Formula & Space group & Method & Result \\
\hline
RbNaTe & P-62m, #189 & r2SCAN+rVV10 & lowest exciton binding energy including phonon screening 0.0783 eV; ground-state exciton radius with lattice screening 13.2 angstrom; upper phonon energy cutoff capturing nine-tenths of the lattice contribution to screening 20 meV; relative decrease in lowest-exciton binding energy from ionic screening 46 %; direct exciton binding energy relative to the highest polar optical phonon energy 3.90 \\
LiBS2 & I-42d & r2SCAN & lowest exciton binding energy including phonon screening 0.0724 eV; ground-state exciton radius with lattice screening 13.2 angstrom; upper phonon energy cutoff capturing nine-tenths of the lattice contribution to screening 91 meV; relative decrease in lowest-exciton binding energy from ionic screening 40 %; direct exciton binding energy relative to the highest polar optical phonon energy 0.80 \\
HgIn2S4 & Fd-3m & r2SCAN & lowest exciton binding energy including phonon screening 0.0039 eV; ground-state exciton radius with lattice screening 100.3 angstrom; relative decrease in lowest-exciton binding energy from ionic screening 79 %; upper phonon energy cutoff capturing nine-tenths of the lattice contribution to screening 39 meV \\